{"formula": "ZrMn6Sn6", "sg": "P6/mmm", "case": "(0001) surface, ending in half a plane of Sn over Sn", "xc": "r2SCAN meta-GGA", "shift of the outer Sn atoms toward the vacuum, relative to the slab midplane [Å]": 0.04}
{"formula": "TiCu₂Te₃", "sg": "C2/m", "case": "iodine incorporated on the tellurium sublattice (I_Te), site 4i at 0.09 0 0.83, in the growth that favours it most", "xc": "r2SCAN with HSE06 band edges", "defect formation energy at the valence band maximum (q = +1) [eV]": 0.74, "defect formation energy at the valence band maximum (q = 0) [eV]": 1.03}
{"formula": "rhombohedral lanthanum aluminium oxide", "sg": "R-3c", "case": "vacancy-hydrogen pair (Vac_Al–Hᵢ)", "xc": "PBE0", "remark": "the host may rearrange around v_Al–H_i(+1)", "E_bind for Vac_Al[0] + Hᵢ[+] → (Vac_Al–Hᵢ)[+] (positive = bound) [eV]": 1.86}
{"formula": "rock salt holmium monoselenide (111) surface", "sg": "Fm-3m", "case": "top layer Se, then Ho", "xc": "r2SCAN meta-GGA", "electron work function [eV]": 4.92}
{"formula": "inverse spinel nickel gallium oxide (110) surface", "sg": "P4₁22", "case": "top layer half a layer of Ga, then NiGaO₄, Ga, NiGaO₄, Ga, NiGaO₄ and Ga, from the bulk band edges", "xc": "r2SCAN+U", "EA [eV]": 3.59}
{"formula": "SiO₂ (silicon(IV) oxide)", "sg": "P3₂21", "case": "interstitial platinum diffusion, α-quartz, q=+2", "xc": "HSE06 hybrid DFT", "migration barrier along [0 0 1] [eV]": 0.72}
{"formula": "ordered Ca₃SbAs₀.₅P₀.₅", "sg": "P2₁/c", "case": "vacant antimony site (Vac_Sb)", "xc": "HSE06 hybrid DFT", "ε(3+/2+) − Ev [eV]": 0.46, "Ec − ε(3+/2+) [eV]": 1.23, "ε(2+/+) − Ev [eV]": 0.86, "Ec − ε(2+/+) [eV]": 0.83, "ε(+/0) − Ev [eV]": 1.63, "Ec − ε(+/0) [eV]": 0.06}
{"formula": "ordered In₁.₇₅Ga₀.₂₅O₃ (21-1) surface", "sg": "C2/c", "case": "top layer 3 O, then 2 O", "xc": "r2SCAN meta-GGA", "shift of the outer O atoms toward the vacuum, relative to the slab midplane [Å]": 0.01}